{"formula": "gas-phase reaction InH2(NiPr2) → InH2 + NiPr2", "xc": "r2SCAN-D4//PBE0-D3(BJ)", "remark": "not checked against measurements", "bond dissociation enthalpy at 298 K [kJ/mol]": 236.9}
{"formula": "gas-phase reaction Hf(NMe2)3(OEt) → Hf(NMe2)3 + OEt", "xc": "ωB97M(2)//PBE0-D3(BJ)", "remark": "not checked against measurements", "bond dissociation enthalpy at 298 K [kJ/mol]": 509.2}
{"formula": "gas-phase reaction BH3(NH3) → BH3 + NH3", "xc": "ωB97M(2)//PBE0-D3(BJ)", "remark": "this method missed its lab check", "bond dissociation enthalpy at 298 K [kJ/mol]": 118.4}
{"formula": "gas-phase reaction ZrEt(NMe2)3 → Zr(NMe2)3 + Et", "xc": "ωB97M(2)//PBE0-D3(BJ)", "remark": "not checked against measurements", "bond dissociation enthalpy at 298 K [kJ/mol]": 286.6}
{"formula": "the gas-phase reaction AuMe3(N2) → AuMe3 + N2", "xc": "r2SCAN-D4//PBE0-D3(BJ)", "remark": "this method missed its lab check", "bond dissociation enthalpy at 298 K [kJ/mol]": 37.8}
{"formula": "gas-phase reaction Si(CF3)4 → Si(CF3)3 + CF3", "xc": "PBE0-D3(BJ)", "bond dissociation enthalpy at 298 K [kJ/mol]": 320.9, "reaction entropy at 298 K and 1 bar [J/(mol K)]": 202}
{"formula": "the gas-phase reaction AlMeF2 → AlF2 + Me", "xc": "PBE0-D3(BJ)", "remark": "not checked against measurements", "bond dissociation enthalpy at 298 K [kJ/mol]": 343.7, "reaction entropy at 298 K and 1 bar [J/(mol K)]": 153}
{"formula": "gas-phase reaction Ti(NHtBu)(OMe)3 → Ti(OMe)3 + NHtBu", "xc": "CCSD(T)//PBE0-D3(BJ)", "remark": "not checked against measurements", "bond dissociation enthalpy at 298 K [kJ/mol]": 331.2}